DFT results

According to r2SCAN+rVV10 shifted to the HSE06 gap, Ba14Sn3As12 (space group R3) has a computed absorption onset energy minus bandgap of 0.03 eV, a direct absorption edge (α = 10 μm⁻¹) of 1.92 eV, an absorption coefficient at 589 nm from direct transitions of 17 per μm and an ideal PCE at 0.5 μm absorber thickness (direct transitions only) of 30.3 %. At the r2SCAN+SOC level, In3SeBr7 (space group P3m1) shows a valence-band spin splitting of 48 meV, a valence-band spin-splitting coefficient α of 0.51 eV Å, a spin-splitting energy ΔE (CB) of 0.00 meV and a spin-splitting parameter α of the conduction band of 0.08 eV Å.